Computed values

crystal & symmetry & functional & static index of refraction (electronic only) & high-frequency relative permittivity & refractive index at 589 nm & long-wavelength Δn & birefringence at 589 nm & lowest photon energy with direct absorption coefficient α_dir ≥ 1 μm⁻¹ [eV] \\
\hline
Na3Mn2Se4 & C2/c & r2SCAN+rVV10 shifted to the HSE06 gap & 3.04 & 9.22 & 2.44 & 0.933 & 0.701 & 0.78 \\